Task: estimate the r2SCAN result for IrCu12Ga3 (P4/mmm) (using the IrNi12Ga3 cell parameters).
Answer: average DOS within approximately ±0.4 eV of the Fermi level 0.292 states/eV per atom

Q: What does PBEsol give for Ba3Be3As2PH3 (R3) (+0.8% (10-10) biaxial strain) (remark: doubtful: two programs disagree under PBEsol)?
A: The harmonic average of the effective mass of holes over crystal directions is 1.766 mₑ.

Task: estimate the PET-OMat-S (machine-learned potential) result for HfZrB4 (P6/mmm).
Answer: cell volume per atom 10 Å³ per atom

Task: estimate the PET-OMat-S (machine-learned potential) result for NbW2Mo3Co7 (R3m) (-2.4% biaxial strain in the (0001) plane).
Answer: elastic strain energy 23.88 meV per atom and average in-plane stress (tensile positive) -13.05 GPa

Q: What does r2SCAN give for ZrPd5Ga (P4/mmm)?
A: The cell length a is 4.019 Å, the c lattice constant is 6.977 Å, the density is 10.21 g/cm³ and the mean nearest-neighbour distance is 2.602 Å.

Q: What does r2SCAN give for Nb2CrFe3 (P63/mmc) (remark: doubtful)?
A: The average DOS within approximately ±0.4 eV of the Fermi level is 0.964 states/eV per atom, the spin polarization around the Fermi energy is -0.63 % and the maximum site-projected spin moment is 2.451 Bohr magnetons.

Q: What does HSE06 give for Ag2CdSiSe3Te (Cm) (at 1.5 GPa)?
A: The distance from tellurium to the furthest atom in its first coordination sphere is 2.805 Å and the volume strain ε_V is -2.922 %.

Q: What does r2SCAN give for Pt5Cu (Amm2)?
A: The cell volume per atom is 15 Å³ per atom.

Task: estimate the LDA result for SnSi4Ge4C (Cm).
Answer: cell volume per atom 19 Å³ per atom

Task: estimate the LDA result for RbVN2 (Fd-3m).
Answer: bulk modulus B 117 GPa

Q: What does PBEsol give for SrAg2F8 (I422)?
A: The harmonic average of the effective mass of holes over crystal directions is 2.885 mₑ and the median energy of optical transitions is 4.863 eV.

Task: estimate the evGW@r2SCAN result for Sn2SeTe (Pmn21) (+1.6% uniaxial strain along [100]).
Answer: theoretical E_g^dir 1.070 eV

Q: What does r2SCAN-L give for CaAg6Ge2 (P4/mmm)?
A: The cell volume per atom is 19 Å³ per atom.

Q: What does PBEsol give for HfSiC2 (R3m)?
A: The theoretical band gap is 0.7 eV.

Q: What does r2SCAN give for Mn2Co3 (R-3m)?
A: The average DOS within approximately ±0.2 eV of the Fermi level is 0.446 states/eV per atom, the spin polarization around the Fermi energy is -28.55 % and the maximum site-projected spin moment is 3.488 Bohr magnetons.

Q: What does PET-MAD-S 1.6+D3(BJ) (machine-learned potential) give for SiH2F2 (C2/c)?
A: The cell volume per atom is 13 Å³ per atom.

Q: What does PET-OMat-S (machine-learned potential) give for ScZn2Ga (Cmcm)?
A: The enthalpy of formation is -0.4 eV/atom.

Q: What does r2SCAN+rVV10 give for K2NiPbO4 (P2/m) (spins ferromagnetic)?
A: The net magnetic moment μ is 0.2 μB per atom.

Task: estimate the r2SCAN result for CsRb2BiO4 (I-42m).
Answer: electron band mass 0.64 mₑ

Task: estimate the MACE-MPA-0 (machine-learned potential) result for dimanganese nitride (P-31m).
Answer: bulk modulus B 101 GPa

Q: What does HSE06 give for ScPt2Zn (P4/mmm) (remark: doubtful)?
A: The ⟨v_F⟩ is 10.35 10⁵ m/s.

Q: What does SevenNet-l3i5 (machine-learned potential) give for ordered K0.25Li0.75TaO3 (Im-3) (remark: without LO-TO splitting)?
A: The highest Γ-point phonon frequency is 860 cm⁻¹.

Task: estimate the PBEsol result for LiAlSe2 (I-42d).
Answer: enthalpy of formation -1.1 eV/atom

Q: What does HSE06 give for Li4CuCl5 (R3m)?
A: The enthalpy of formation is -1.7 eV/atom.

Task: estimate the PBEsol result for Pt2Cu4Al (R3m) (using the Ni2Cu4Al cell parameters).
Answer: average DOS within approximately ±0.2 eV of the Fermi level 0.333 states/eV per atom

Q: What does BEEF-vdW give for NaLuTe2 (P63/mmc)?
A: The theoretical E_g^dir is 2.085 eV.

Task: estimate the PBEsol result for Sr2AlNbO6 (Fm-3m) (+1.5% biaxial strain in the (001) plane).
Answer: elastic strain energy 5.351 meV per atom and average in-plane stress (tensile positive) 4.850 GPa

Q: What does r2SCAN-L give for Ta2W3 (R-3m) ([0001] axis strained uniaxially by -4.5%)?
A: The cell volume per atom is 17 Å³ per atom.

Q: What does r2SCAN+rVV10 give for ScPbIO6 (P312)?
A: The harmonic average of the effective mass of holes over crystal directions is 0.675 mₑ.

Q: What does HSE06 give for Pt2Ni3Al5 (C2/m)?
A: The average DOS within approximately ±0.2 eV of the Fermi level is 0.282 states/eV per atom.

Task: estimate the r2SCAN result for K2AgAuTe2 (C2/m).
Answer: cell volume per atom 35 Å³ per atom

Task: estimate the PBEsol result for CuCNO (P63mc) (remark: without LO-TO splitting).
Answer: highest Γ-point phonon frequency 2394 cm⁻¹